DFT results

Zr2TiPd2Ni2As4 (Pm) by GGA-PBEsol -> E_f -0.84 eV atom⁻¹